r2SCAN+rVV10 gives the reaction AsH3(g) → AsH2* + H* (dissociative adsorption; AsH2 goes to the In atom and H to the As atom) at two bonded surface atoms (bare In and bare As) on clean GaAs (110) facet (surface supercell of 1.35 nm²) a As-In distance at the transition state (a bond that the reaction forms) of 2.67 Å, a H-As distance at the transition state (a bond that the reaction forms) of 1.76 Å, a As-H distance at the transition state (a bond that the reaction breaks) of 1.89 Å and a lower bound on the transition state's imaginary frequency of 782 cm-1.